Task: estimate the DFT (LDA) result for NaCaSb (F-43m).
Answer: formation energy -0.80 eV/atom

Q: What does MACE-MPA-0 (machine-learned potential) give for strontium lutetium oxide (SrLuO$_{4}$) (Cm, monoclinic)?
A: The formation energy is -2.54 eV/atom.

Q: What does LAK give for CsMg$_{3}$ZnPAs$_{2}$ (Pmm2, orthorhombic) (remark: doubtful: it includes the strain energy of another functional's geometry)?
A: The formation energy is -0.68 eV/atom.

Q: What does r2SCAN+SOC give for ScPt$_{2}$Ag intermetallic (I4/mmm, tetragonal)?
A: The formation energy is -0.82 eV/atom.

Task: estimate the r2SCAN+D3(BJ) result for ordered GaSbS$_{1.5}$Te$_{1.5}$ (R$\bar{3}$m, rhombohedral).
Answer: formation energy -0.28 eV/atom

Q: What does RPA@r2SCAN give for yttrium zirconium boride (YZrB$_{4}$) (P6/mmm, hexagonal)?
A: The formation energy is -0.86 eV/atom.

Q: What does r2SCAN+rVV10 give for Zr$_{3}$Se$_{4}$Te$_{2}$ (P3m1, trigonal) (remark: doubtful: it includes the strain energy of another functional's geometry)?
A: The formation energy is -1.40 eV/atom.

Task: estimate the r2SCAN+D3(BJ)-ATM result for tantalum palladium ruthenium silicide (Ta$_{2}$Pd$_{3}$Ru$_{3}$Si$_{4}$) (I4/mmm, tetragonal).
Answer: formation energy -0.39 eV/atom